Simulation summary

DFT-r2SCAN gives Rb2K5O2Br3 in I4/mmm a magnetization M of 0.00 μB/atom. r2SCAN+rVV10 predicts that monoclinic Ge₂Se₃ in P2₁/c has an elastic shear modulus of 12 GPa and an E of 30 GPa. In experiments on Ge2Se3 (amorphous), the shear modulus is 8.86 GPa (glass, listed for glass transition range). DFT-r2SCAN predicts that tetragonal TiCoPt in P4/nmm has a bulk modulus B_0 of 180 GPa. DFT-r2SCAN gives the (001) surface of MgMnGe in P4/nmm an E_surf of 0.82 J/m². DFT-r2SCAN gives rhombohedral Li₄Sn₃O₈ in R-3m a density of 5.27 g/cm^3 and a cohesive energy of 4.48 eV atom⁻¹. r2SCAN+rVV10 with independent particles and HSE06's gap, at long wavelengths gives tetragonal NaAg₄F₅ in I4/m (gap: HSE06, wavelength: 589, thickness: 500) a static refractive index in the independent-particle approximation of 1.98 and an independent-particle birefringence Δn in the long-wavelength limit of 0.036. DFT-r2SCAN gives orthorhombic CsCuO₂ in Cmcm a magnetization M of 0.00 μB/atom. DFT-r2SCAN predicts that La4Mo2O11 in P42/n has an E_form of -3.19 eV atom⁻¹.